adsorbate-free AlN(10-10), etch step SOCl2(g) → Cl (on 1 Al) + SOCl (on 1 Al and 1 N), with the surface's Al-N formed, and Al-N parted (SOCl2 breaking its S-Cl bond), 0.93 nm² surface cell by r2SCAN+rVV10 (remark: a lower product lies off this path; crowded by its periodic images) -> calculated band gap of the thin slab with adsorbed products, including surface states 3.12 eV
(0001) face of alpha-quartz SiO2 bearing 9.7 fluorine atoms per square nanometer, etch step (*O)SiF3 + HF(g) + NH3(g) → *OH + NH3(g) + SiF4(g) (HF breaking the last Si-O back bond, with NH3 as the proton's relay; once the site has reacted with 1 HF), 1.44 nm² surface cell by HSE06-D3(BJ)//r2SCAN+rVV10 (remark: one edge is a state of the slab's back) -> calculated thin-slab bandgap (before the etch step, surface states included) 7.73 eV, E_HOMO (slab, before reaction, vs. vacuum) -10.20 eV, energy of the lowest unoccupied state of the initial slab, referenced to vacuum -2.46 eV, calculated Eg (thin slab with surface states, after the step, any gaseous product desorbed) 7.66 eV, slab HOMO energy vs. vacuum after reaction, with any gas-phase product removed -9.96 eV, lowest unoccupied energy level of the slab relative to vacuum after the reaction step and removal of any gaseous product -2.30 eV
β-Si3N4(10-10) (NH2: 4.5 nm⁻², NH: 4.5 nm⁻²), etch step (*N)3SiF + HF(g) → (*N)2SiF2 + *NH (HF breaking the Si-N back bond, with a neighbouring group of the surface as the proton's relay), 1.32 nm² surface cell by HSE06-D3(BJ)//r2SCAN+rVV10 -> calculated thin-slab bandgap (before the etch step, surface states included) 4.85 eV, E_HOMO (slab, before reaction, vs. vacuum) -5.67 eV, energy of the lowest unoccupied state of the initial slab, referenced to vacuum -0.82 eV, calculated band gap of the thin slab with adsorbed products, including surface states 4.80 eV
clean AlAs(001)-c(4×4)β, reaction PH2C(CH3)3(g) → PHC(CH3)3* + H* (dissociative adsorption) at the two atoms of one dimer (bare As and bare As), central dimer of the block, 1.28 nm² supercell by HSE06-D3(BJ)//r2SCAN+rVV10 (remark: its k-points omit Γ, so the gap may be too wide) -> calculated electronic gap of the thin slab model with its surface states prior to the reaction step 1.64 eV, pre-reaction HOMO level of the slab relative to E_vac -5.55 eV, E_LUMO of the slab vs. vacuum (before the step) -3.92 eV, calculated thin-slab band gap including surface states at the transition state 1.27 eV
4H-SiC(11-20) (rest of the surface covered with H), reaction GeH4(g) → GeH3* + H* (dissociative adsorption; GeH3 goes to the C atom and H to the Si atom) at two bonded surface atoms (bare Si and bare C), 1.07 nm² supercell by r2SCAN+rVV10 (remark: its k-points omit Γ, so the gap may be too wide) -> calculated electronic gap of the thin slab model with its surface states prior to the reaction step 2.01 eV, calculated thin-slab band gap including surface states at the transition state 2.05 eV, calculated thin-slab band gap including surface states with the products adsorbed 3.94 eV
Cl-covered Si0.5Ge0.5(100) surface (2×1, 1 Cl on each dimer atom), etch step (*Ge)GeCl3 + HCl(g) → *GeH + GeCl4(g) (HCl breaking the last Ge-Ge back bond; once the site has reacted with 2 Cl2), starting coordination of the Ge site: 3 Cl at 2.17, 2.17, 2.18 Å + 1 Ge at 2.57 Å, scissile bond 2.57 Å, A_cell = 1.22 nm² by HSE06-D3(BJ)//r2SCAN+rVV10 (remark: includes the strain of a crowded layer; its k-points omit Γ, so the gap may be too wide; one random arrangement of the alloy) -> calculated thin-slab bandgap (before the etch step, surface states included) 2.01 eV, E_HOMO (slab, before reaction, vs. vacuum) -6.87 eV, energy of the lowest unoccupied state of the initial slab, referenced to vacuum -4.85 eV
adsorbate-free In0.5Ga0.5As(110), etch step *GaCl2 + HCl(g) → *GaCl2-Cl + H (on 1 As), where Cl is shared with Ga (HCl splitting its H-Cl bond; once the site has reacted with 2 HCl), 1.46 nm² surface cell by HSE06-D3(BJ)//r2SCAN+rVV10 (remark: its k-points omit Γ, so the gap may be too wide; the alloy is an ordered stand-in; the reference surface relaxed to a lower form; the site starts with other ligands than the equation's) -> calculated thin-slab bandgap (before the etch step, surface states included) 1.88 eV, E_HOMO (slab, before reaction, vs. vacuum) -6.02 eV, energy of the lowest unoccupied state of the initial slab, referenced to vacuum -4.13 eV, calculated band gap of the thin slab with adsorbed products, including surface states 1.81 eV
Si(100)-(2×1):H with one H per dimer atom, etch step (*Si)2(*SiH)Si• + SF4(g) → (*Si)2(*SiH)SiF + SF3(g) (the dangling bond taking F from SF4), 1.18 nm² surface cell by HSE06-D3(BJ)//r2SCAN+rVV10 (remark: a structure isn't fully relaxed; its k-points omit Γ, so the gap may be too wide) -> calculated Eg (thin slab with surface states, after the step, any gaseous product desorbed) 2.09 eV, slab HOMO energy vs. vacuum after reaction, with any gas-phase product removed -5.70 eV, lowest unoccupied energy level of the slab relative to vacuum after the reaction step and removal of any gaseous product -3.62 eV
adsorbate-free GaAs(110), etch step *GaBr + HBr(g) → *GaBr-Br + H (on 1 As), where Br is shared with Ga (HBr splitting its H-Br bond; once the site has reacted with 1 HBr), 1.35 nm² surface cell by HSE06-D3(BJ)//r2SCAN+rVV10 (remark: its k-points omit Γ, so the gap may be too wide) -> calculated thin-slab bandgap (before the etch step, surface states included) 2.05 eV, E_HOMO (slab, before reaction, vs. vacuum) -5.94 eV, energy of the lowest unoccupied state of the initial slab, referenced to vacuum -3.89 eV, calculated band gap of the thin slab with adsorbed products, including surface states 2.01 eV
hydroxylated α-Al2O3(0001) surface bearing 15.3 bridging OH per nm², reaction O-Zr(NEtMe)3* + H2O → O-Zr(NEtMe)2(OH)* + HNEtMe (co-reactant's ligand exchange; following O-H* + Zr(NEtMe)4 → O-Zr(NEtMe)3* + HNEtMe; the grafted Zr is bonded to one O and two OH of the surface), 1.37 nm² supercell by HSE06-D3(BJ)//r2SCAN+rVV10 -> calculated electronic gap of the thin slab model with its surface states prior to the reaction step 4.26 eV, pre-reaction HOMO level of the slab relative to E_vac -5.14 eV, E_LUMO of the slab vs. vacuum (before the step) -0.87 eV, calculated post-reaction bandgap of the thin slab with surface states included and any volatile product desorbed 4.27 eV, energy of the slab's highest occupied state with respect to vacuum after reaction and desorption of any gaseous byproduct -5.32 eV, slab LUMO energy relative to vacuum after the reaction step (any gaseous product removed) -1.05 eV
hydroxylated m-ZrO2(001) with 7.5 bridging OH per nm², etch step *Zr + *OH + HF(g) + NH3(g) → *Zr-F + H2O(g) + NH3(g) (HF turning OH into H2O, with NH3 as the proton's relay), 1.07 nm² surface cell by HSE06-D3(BJ)//r2SCAN+rVV10 -> calculated thin-slab bandgap (before the etch step, surface states included) 5.52 eV, E_HOMO (slab, before reaction, vs. vacuum) -7.86 eV, energy of the lowest unoccupied state of the initial slab, referenced to vacuum -2.35 eV, calculated Eg (thin slab with surface states, after the step, any gaseous product desorbed) 5.58 eV, slab HOMO energy vs. vacuum after reaction, with any gas-phase product removed -7.99 eV, lowest unoccupied energy level of the slab relative to vacuum after the reaction step and removal of any gaseous product -2.41 eV
Ge(111), with one H on each top Ge atom, etch step (*Ge)SiBr3 + H2O(g) → *GeH + SiBr3(OH)(g) (H2O breaking the last Si-Ge back bond), 1.25 nm² cell by HSE06-D3(BJ)//r2SCAN+rVV10 (remark: its k-points omit Γ, so the gap may be too wide) -> calculated thin-slab bandgap (before the etch step, surface states included) 1.82 eV, E_HOMO (slab, before reaction, vs. vacuum) -5.15 eV, energy of the lowest unoccupied state of the initial slab, referenced to vacuum -3.33 eV, calculated band gap of the thin slab at the transition state, including surface states 1.79 eV, calculated Eg (thin slab with surface states, after the step, any gaseous product desorbed) 1.82 eV, slab HOMO energy vs. vacuum after reaction, with any gas-phase product removed -4.88 eV